Calculated properties

r2SCAN meta-GGA gives ScAuSi [P-62m] a mean Bader basin volume (Sc) of 11.0 Å³, a mean Bader basin volume (Au) of 23.0 Å³ and a mean Bader basin volume (Si) of 18.1 Å³.

r2SCAN meta-GGA gives Nb2Zn3Al [R-3m, No. 166] a mean Bader basin volume (Nb) of 17.1 Å³, a mean Bader basin volume (Zn) of 15.2 Å³ and a mean Bader basin volume (Al) of 10.1 Å³.